Computed values

- added Y atom in a-AlN, net charge +1, Fermi energy at midgap, cell average over ground-state sites: DFT-r2SCAN (remark: not checked against measurements; a learned potential made the glass) solution energy (against bulk Y) -0.41 eV, solution energy (against a free Y atom) -4.52 eV
- TiAlN$_{2}$ (I4$_{1}$/amd), Sb$_{i}$, ordered phase of the alloy: RPBE on r²SCAN geometries (remark: not checked against measurements; it pushes an atom of N off its site) solution energy (against bulk Sb) 13.33 eV
- VN (P-6m2), Cl trapped at a vacancy of V, Cl next to 6 N and 3 V, including the vacancy's formation, Cl taken from HCl with release of H2, removed V referred to the pure element: PBEsol on rescaled r²SCAN geometries (remark: not checked against measurements) solution energy (without zero-point energy) 9.96 eV, solution energy (with zero-point energy from r2SCAN) 9.96 eV
- added Ti atom in a-HfO$_{2}$, net charge +4, Fermi energy at midgap, cell average over ground-state sites: HSE06 on r²SCAN geometries (remark: not checked against measurements; a learned potential made the glass) solution energy (against a free Ti atom) -8.14 eV